{"formula": "copper gallium rhodium oxide (CuGaRhO4)", "sg": "Imma", "xc": "r²SCAN+U", "maximum spin moment within an atomic sphere [μ_B]": 0.58}
{"formula": "Ba2OBr2", "sg": "Ibam", "xc": "r²SCAN+rVV10", "dE_g/dP [meV/GPa]": -114, "calculated derivative of the band gap with respect to ln V [eV]": 3.58, "calculated rate of change of the minimum vertical gap with the natural logarithm of volume [eV]": 3.22, "bulk modulus [GPa]": 31.4}
{"formula": "YPd4Al3 intermetallic", "sg": "R-3m", "xc": "r2SCAN", "volume-normalized absorption cross section of a small nanosphere in water (400–700 nm) [μm²/μm³]": 34, "volume-normalized absorption cross section of a small nanosphere in water (700–1350 nm) [μm²/μm³]": 3.2}
{"formula": "barium indium silicide (BaIn2Si2)", "sg": "Cmcm", "xc": "r2SCAN", "reflectivity for light of wavelength 450 nm [%]": 57, "reflectivity for light of wavelength 550 nm [%]": 53, "reflectivity for light of wavelength 633 nm [%]": 50, "reflectivity for light of wavelength 650 nm [%]": 50}